Crystal; Symmetry; Theory; Calculated band gap with SOC [eV]
Y₆Cu₂Au; Immm, orthorhombic; r²SCAN; 0.00
Na2Cu2PuSe4; C2/m; r²SCAN; 0.00
NbWMo₃; C2/m, monoclinic; r²SCAN; 0.00
Tl₂Cu₃RhF₁₂; C2/m, monoclinic; r²SCAN; 0.00
SrCa₃Ti₄O₁₂; Pm, monoclinic; HSE; 3.86
AgTeBr₄; Cccm, orthorhombic; HSE; 0.00
Pd2Au3Sn8; P2/m; r²SCAN; 0.00
Hf2Rh5As; Pbam; HSE; 0.00
full-Heusler Li₂CaSn; -; r²SCAN; 0.00
SrAu₂In₃; C2/m, monoclinic; r²SCAN; 0.00
La₆PtAs₂Se₃; C2/m, monoclinic; r²SCAN+rVV10; 0.00
HgGeS; Pmmn; HSE; 0.00
Zr3Ni2Pt2As4; Pm; HSE; 0.00
La₄SnSe₂S; Imma, orthorhombic; r²SCAN+rVV10; 0.00
SrLaAu; Cmcm, orthorhombic; r²SCAN; 0.00
ScMgSn₃; Pbcm, orthorhombic; r²SCAN; 0.00